DFT results

We ran rev-vdW-DF2 on SiCl4 adsorbed on the Cl-precovered (4.8 nm⁻²), Si-terminated (112) surface of tetragonal WSi2 (1.24 nm² of surface per periodic cell) (remark: this method missed its lab check on clean surfaces) and found that its energy of adsorption (negative = exothermic) is -0.26 eV and its coverage-induced change in adsorption energy from the clean surface (positive if weaker) is 0.15 eV.

When Al(N(CH3)2)3 adsorbed on Al/Ni-terminated NiAl(110) precovered with 2.4 acac per nm² (1.64 nm² cell, acac: acetylacetonate) is calculated with optB88-vdW//rev-vdW-DF2 (remark: the same calculation in rev-vdW-DF2 missed its lab check on clean surfaces), the energy of adsorption (negative = exothermic) is -0.68 eV and the coverage-induced change in adsorption energy from the clean surface (positive if weaker) is 2.01 eV.

We ran rev-vdW-DF2//r2SCAN+rVV10 on SiHMe3 adsorbed on hydroxylated wurtzite ZnO(10-10), with 3.0 terminal OH, 3.0 bridging OH and 3.0 H2O per nm² (coverage 0.75 per nm², intact) (remark: not checked against measurements) and found that its adsorption energy, defined as E(adsorbate/surface) − E(surface) − E(free adsorbate) is -0.41 eV.

When SiH2Cl2 on a bare zinc-blende-phase ZnS(110) slab (coverage 0.82 × 10¹⁴ cm⁻², molecular state) is calculated with rev-vdW-DF2//r2SCAN+rVV10 (remark: the same calculation in r2SCAN+rVV10 missed its lab check), the adsorption energy, defined as E(adsorbate/surface) − E(surface) − E(free adsorbate) is -0.50 eV.